Simulation summary

- ZrTe2I2, two-dimensional (2D) nanosheet, on the lattice of ThTe2I2: HSE06 electron affinity 4.20 eV
- As4Se3S3, sheet, +4% uniaxial strain along a shortest lattice vector: PBEsol (remark: doubtful) electron affinity 3.68 eV
- WSSe, sheet, +4% uniaxial strain along a shortest lattice vector: HSE06@PBE electron affinity 3.68 eV
- ZrPtS2Se2, two-dimensional (2D) nanosheet, on the lattice of ZrSnS2Se2: HSE06 (remark: doubtful) electron affinity 4.92 eV
- ordered Sn0.5Si0.5SSe, two-dimensional (2D) nanosheet, +2.4% biaxial strain in its plane: SCAN (remark: doubtful) electron affinity 5.68 eV
- tungsten diselenide, two-dimensional (2D) nanosheet: HSE06@PBE electron affinity 3.07 eV
- ordered InSe0.5S0.5, two-dimensional (2D) nanosheet, +2% biaxial strain in its plane: LDA (remark: doubtful) electron affinity 4.95 eV
- molybdenum disulfide, two-dimensional (2D) nanosheet: RPBE electron affinity 4.34 eV
- BiSbS3, two-dimensional (2D) nanosheet: HSE06@PBE (remark: doubtful) electron affinity 5.03 eV
- BiSbTe3, two-dimensional (2D) nanosheet, +1.5% biaxial strain in its plane: PBEsol electron affinity 4.63 eV
- cadmium iodide, two-dimensional (2D) nanosheet: HSE06 electron affinity 3.61 eV
- ordered In0.5Ga0.5S, two-dimensional (2D) nanosheet: r²SCAN (remark: doubtful) electron affinity 4.08 eV
- SnSSe, two-dimensional (2D) nanosheet: HSE06@PBE (remark: doubtful) electron affinity 5.01 eV
- CdSc2Se4, sheet, on the lattice of MgSc2Se4: r²SCAN electron affinity 4.07 eV
- tin selenide, two-dimensional (2D) nanosheet, on the lattice of GeSe: PBEsol electron affinity 3.21 eV
- ordered AlSe0.5S0.5, two-dimensional (2D) nanosheet: WC (remark: doubtful) electron affinity 4.03 eV
- indium monosulfide, two-dimensional (2D) nanosheet, -1.6% uniaxial strain in its plane, at right angles to a shortest lattice vector: PBEsol+D3(BJ) electron affinity 4.55 eV
- InSbSeTe2, two-dimensional (2D) nanosheet: r²SCAN (remark: doubtful) electron affinity 4.26 eV
- ordered In0.5Ga0.5S0.5Se0.5, two-dimensional (2D) nanosheet: r²SCAN+D4 (remark: doubtful) electron affinity 4.26 eV
- PbPSe3, two-dimensional (2D) nanosheet, on the lattice of PbPTe3: LDA electron affinity 5.01 eV
- ScTeCl, two-dimensional (2D) nanosheet, +2% uniaxial strain along a shortest lattice vector: r²SCAN+rVV10 electron affinity 4.92 eV
- GeSc2Se4, sheet: rev-vdW-DF2 (remark: doubtful) electron affinity 5.17 eV
- ordered W0.5Mo0.5VO5, two-dimensional (2D) nanosheet: HSEsol electron affinity 5.12 eV
- indium monoselenide, two-dimensional (2D) nanosheet: r²SCAN electron affinity 4.24 eV
- BiSb5Te9, two-dimensional (2D) nanosheet, +2% uniaxial strain along a shortest lattice vector, other dimensions held: WC electron affinity 4.46 eV
- ordered W0.5Mo0.5Se2, two-dimensional (2D) nanosheet, on the lattice of WMoS4: optB88-vdW electron affinity 3.90 eV
- bismuth selenide, two-dimensional (2D) nanosheet: HSE06 electron affinity 5.00 eV
- lead selenide, two-dimensional (2D) nanosheet, on the lattice of SnSe: r²SCAN (remark: doubtful: it relaxed to a cell whose proportions differ from the given one's by over 8%) electron affinity 3.38 eV
- ScGe2SbS5, sheet, +0.5% biaxial strain in its plane: HSE06 (remark: doubtful) electron affinity 5.47 eV
- SnMgO2, two-dimensional (2D) nanosheet: PBE (remark: doubtful) electron affinity 1.26 eV
- Sc2SeTe2, sheet, +1% uniaxial strain in its plane, at right angles to a shortest lattice vector: PBEsol electron affinity 4.70 eV
- NbReS4, two-dimensional (2D) nanosheet, +1.2% biaxial strain in its plane: PBEsol electron affinity 4.56 eV